DFT results

When a-TaBaLaSiOx (Ta:Ba:La:Si = 60:20:10:10) is calculated with r2SCAN+rVV10 (remark: a learned potential made the glass), the harmonic specific heat at 500 K is 0.361 J/g·K and the harmonic specific heat at 600 K is 0.374 J/g·K.
When a-SiC (atomic ratio Si:C = 86:14, mass density 2.431 g cm⁻³) is calculated with r2SCAN+rVV10 (remark: a learned potential made the glass), the harmonic specific heat at 500 K is 0.866 J/g·K and the harmonic specific heat at 600 K is 0.894 J/g·K.
We ran r2SCAN+rVV10 on a-Ge–Te–S (32 at.% Ge, 35 at.% Te and 33 at.% S) (remark: a learned potential made the glass) and found that its harmonic specific heat at 500 K is 0.309 J/g·K and its harmonic specific heat at 600 K is 0.312 J/g·K.
We ran r2SCAN+rVV10 on amorphous Al54Ca30Si16 oxynitride with 38% N (remark: a learned potential made the glass) and found that its harmonic specific heat at 100 K is 0.249 J/g·K, its harmonic specific heat at 150 K is 0.411 J/g·K, its harmonic specific heat at 200 K is 0.547 J/g·K, its harmonic specific heat at 250 K is 0.656 J/g·K, its harmonic specific heat at 300 K is 0.743 J/g·K and its harmonic specific heat at 400 K is 0.862 J/g·K.
When amorphous indium gallium aluminum oxide (Ga/(In+Ga+Al) = 0.17, Al/(In+Ga+Al) = 0.16) is calculated with r2SCAN+rVV10 (remark: a learned potential made the glass), the harmonic specific heat at 500 K is 0.477 J/g·K and the harmonic specific heat at 600 K is 0.492 J/g·K.
When a-Si-Ca-Al-O-N (cation ratio Si:Ca:Al = 57:22:21, N/(N+O) = 0.21) is calculated with r2SCAN+rVV10 (remark: a learned potential made the glass), the harmonic specific heat at 500 K is 0.941 J/g·K and the harmonic specific heat at 600 K is 0.996 J/g·K.
When a-Hf-Al-O-N (cation ratio Hf:Al = 59:41, N/(N+O) = 0.46) is calculated with r2SCAN+rVV10 (remark: a learned potential made the glass), the harmonic specific heat at 100 K is 0.121 J/g·K, the harmonic specific heat at 150 K is 0.185 J/g·K, the harmonic specific heat at 200 K is 0.239 J/g·K, the harmonic specific heat at 250 K is 0.282 J/g·K, the harmonic specific heat at 300 K is 0.315 J/g·K and the harmonic specific heat at 400 K is 0.359 J/g·K.
We ran r2SCAN+rVV10 on a-Si-Mg-O-N (cation ratio Si:Mg = 84:16, N/(N+O) = 0.3) (remark: a learned potential made the glass) and found that its harmonic specific heat at 100 K is 0.228 J/g·K, its harmonic specific heat at 150 K is 0.387 J/g·K, its harmonic specific heat at 200 K is 0.524 J/g·K, its harmonic specific heat at 250 K is 0.640 J/g·K, its harmonic specific heat at 300 K is 0.738 J/g·K and its harmonic specific heat at 400 K is 0.883 J/g·K.
When a-Ge–Sb–Te (19 at.% Ge, 49 at.% Sb and 32 at.% Te) is calculated with r2SCAN+rVV10 (remark: a learned potential made the glass), the harmonic specific heat at 500 K is 0.216 J/g·K and the harmonic specific heat at 600 K is 0.217 J/g·K.
When a-Si-Al-Mg-Ca-O-N (cation ratio Si:Al:Mg:Ca = 61:15:13:11, N/(N+O) = 0.45) is calculated with r2SCAN+rVV10 (remark: a learned potential made the glass), the harmonic specific heat at 500 K is 0.964 J/g·K and the harmonic specific heat at 600 K is 1.02 J/g·K.
We ran r2SCAN+rVV10 on a-HfSiMgOx (Hf:Si:Mg = 74:18:8) (remark: a learned potential made the glass) and found that its harmonic specific heat at 500 K is 0.374 J/g·K and its harmonic specific heat at 600 K is 0.389 J/g·K.
When a-LaScO (atomic ratio La:Sc:O = 20:20:60) is calculated with r2SCAN+rVV10 (remark: a learned potential made the glass), the harmonic specific heat at 100 K is 0.191 J/g·K, the harmonic specific heat at 150 K is 0.288 J/g·K, the harmonic specific heat at 200 K is 0.357 J/g·K, the harmonic specific heat at 250 K is 0.404 J/g·K, the harmonic specific heat at 300 K is 0.437 J/g·K and the harmonic specific heat at 400 K is 0.475 J/g·K.
We ran r2SCAN+rVV10 on amorphous gallium indium zinc oxide (Ga0.45In0.45Zn0.1O1.45) (remark: a learned potential made the glass) and found that its harmonic specific heat at 100 K is 0.184 J/g·K, its harmonic specific heat at 150 K is 0.269 J/g·K, its harmonic specific heat at 200 K is 0.335 J/g·K, its harmonic specific heat at 250 K is 0.383 J/g·K, its harmonic specific heat at 300 K is 0.418 J/g·K and its harmonic specific heat at 400 K is 0.463 J/g·K.
When a-SiMgOx (Si:Mg = 64:36) is calculated with r2SCAN+rVV10 (remark: a learned potential made the glass), the harmonic specific heat at 500 K is 1.01 J/g·K and the harmonic specific heat at 600 K is 1.06 J/g·K.
When amorphous Al70Zr12Ba11Si7 oxide is calculated with r2SCAN+rVV10 (remark: a learned potential made the glass), the harmonic specific heat at 100 K is 0.210 J/g·K, the harmonic specific heat at 150 K is 0.336 J/g·K, the harmonic specific heat at 200 K is 0.442 J/g·K, the harmonic specific heat at 250 K is 0.529 J/g·K, the harmonic specific heat at 300 K is 0.597 J/g·K and the harmonic specific heat at 400 K is 0.692 J/g·K.
We ran r2SCAN+rVV10 on amorphous Sb43Ge26Te31 (remark: a learned potential made the glass) and found that its harmonic specific heat at 100 K is 0.179 J/g·K, its harmonic specific heat at 150 K is 0.201 J/g·K, its harmonic specific heat at 200 K is 0.211 J/g·K, its harmonic specific heat at 250 K is 0.216 J/g·K, its harmonic specific heat at 300 K is 0.219 J/g·K and its harmonic specific heat at 400 K is 0.221 J/g·K.
When a-La-Zr-O-N (cation ratio La:Zr = 60:40, N/(N+O) = 0.05) is calculated with r2SCAN+rVV10 (remark: a learned potential made the glass), the harmonic specific heat at 100 K is 0.174 J/g·K, the harmonic specific heat at 150 K is 0.252 J/g·K, the harmonic specific heat at 200 K is 0.307 J/g·K, the harmonic specific heat at 250 K is 0.345 J/g·K, the harmonic specific heat at 300 K is 0.371 J/g·K and the harmonic specific heat at 400 K is 0.402 J/g·K.
When a-SnWMgOx (Sn:W:Mg = 71:16:13) is calculated with r2SCAN+rVV10 (remark: a learned potential made the glass), the harmonic specific heat at 500 K is 0.448 J/g·K and the harmonic specific heat at 600 K is 0.464 J/g·K.
When a-TiBiOx (Ti:Bi = 85:15) is calculated with r2SCAN+rVV10 (remark: a learned potential made the glass), the harmonic specific heat at 100 K is 0.204 J/g·K, the harmonic specific heat at 150 K is 0.320 J/g·K, the harmonic specific heat at 200 K is 0.411 J/g·K, the harmonic specific heat at 250 K is 0.480 J/g·K, the harmonic specific heat at 300 K is 0.530 J/g·K and the harmonic specific heat at 400 K is 0.595 J/g·K.
When a-LaTaAlHfOx (La:Ta:Al:Hf = 53:27:15:5) is calculated with r2SCAN+rVV10 (remark: a learned potential made the glass), the harmonic specific heat at 500 K is 0.383 J/g·K and the harmonic specific heat at 600 K is 0.394 J/g·K.
We ran r2SCAN+rVV10 on amorphous Sn79Ga13In8 oxide (remark: a learned potential made the glass) and found that its harmonic specific heat at 500 K is 0.452 J/g·K and its harmonic specific heat at 600 K is 0.467 J/g·K.
When a-Al-Hf-O-N (cation ratio Al:Hf = 54:46, N/(N+O) = 0.05) is calculated with r2SCAN+rVV10 (remark: a learned potential made the glass), the harmonic specific heat at 500 K is 0.467 J/g·K and the harmonic specific heat at 600 K is 0.487 J/g·K.
We ran r2SCAN+rVV10 on amorphous Si67H25C8 at 2.216 g/cm³ (remark: a learned potential made the glass; the alloy has partly unmixed) and found that its harmonic specific heat at 500 K is 0.980 J/g·K and its harmonic specific heat at 600 K is 1.03 J/g·K.
We ran r2SCAN+rVV10 on amorphous Ge25In16Sb11Se48 (remark: a learned potential made the glass) and found that its harmonic specific heat at 100 K is 0.210 J/g·K, its harmonic specific heat at 150 K is 0.245 J/g·K, its harmonic specific heat at 200 K is 0.261 J/g·K, its harmonic specific heat at 250 K is 0.268 J/g·K, its harmonic specific heat at 300 K is 0.273 J/g·K and its harmonic specific heat at 400 K is 0.278 J/g·K.
When amorphous Na2O-doped SiO2 (22.4 mol% Na2O) is calculated with r2SCAN+rVV10 (remark: a learned potential made the glass), the harmonic specific heat at 500 K is 1.01 J/g·K and the harmonic specific heat at 600 K is 1.07 J/g·K.
We ran r2SCAN+rVV10 on amorphous Ge13Se53S26Te8 (remark: a learned potential made the glass) and found that its harmonic specific heat at 100 K is 0.232 J/g·K, its harmonic specific heat at 150 K is 0.281 J/g·K, its harmonic specific heat at 200 K is 0.307 J/g·K, its harmonic specific heat at 250 K is 0.323 J/g·K, its harmonic specific heat at 300 K is 0.332 J/g·K and its harmonic specific heat at 400 K is 0.342 J/g·K.
When a-SiBLiOx (Si:B:Li = 50:45:5) is calculated with r2SCAN+rVV10 (remark: a learned potential made the glass; the cells have voids), the harmonic specific heat at 100 K is 0.298 J/g·K, the harmonic specific heat at 150 K is 0.452 J/g·K, the harmonic specific heat at 200 K is 0.587 J/g·K, the harmonic specific heat at 250 K is 0.704 J/g·K, the harmonic specific heat at 300 K is 0.806 J/g·K and the harmonic specific heat at 400 K is 0.967 J/g·K.
When Ti–Zr–Ni metallic glass (47 at.% Ti, 27 at.% Zr and 26 at.% Ni) is calculated with r²SCAN (remark: a learned potential made the glass), the harmonic specific heat at 500 K is 0.391 J/g·K and the harmonic specific heat at 600 K is 0.394 J/g·K.
When amorphous Si93Mg7 oxynitride with 82% N is calculated with r2SCAN+rVV10 (remark: a learned potential made the glass), the harmonic specific heat at 500 K is 0.964 J/g·K and the harmonic specific heat at 600 K is 1.03 J/g·K.
We ran r2SCAN+rVV10 on a-PbGaTeOx (Pb:Ga:Te = 46:40:14) (remark: a learned potential made the glass) and found that its harmonic specific heat at 100 K is 0.158 J/g·K, its harmonic specific heat at 150 K is 0.207 J/g·K, its harmonic specific heat at 200 K is 0.243 J/g·K, its harmonic specific heat at 250 K is 0.270 J/g·K, its harmonic specific heat at 300 K is 0.290 J/g·K and its harmonic specific heat at 400 K is 0.314 J/g·K.
We ran r2SCAN+rVV10 on a-SnZnZrWOx (Sn:Zn:Zr:W = 54:23:14:9) (remark: a learned potential made the glass) and found that its harmonic specific heat at 500 K is 0.460 J/g·K and its harmonic specific heat at 600 K is 0.475 J/g·K.
We ran r2SCAN+rVV10 on amorphous tin germanium oxide (Sn0.78Ge0.22O2) (remark: a learned potential made the glass) and found that its harmonic specific heat at 100 K is 0.162 J/g·K, its harmonic specific heat at 150 K is 0.243 J/g·K, its harmonic specific heat at 200 K is 0.308 J/g·K, its harmonic specific heat at 250 K is 0.357 J/g·K, its harmonic specific heat at 300 K is 0.394 J/g·K and its harmonic specific heat at 400 K is 0.442 J/g·K.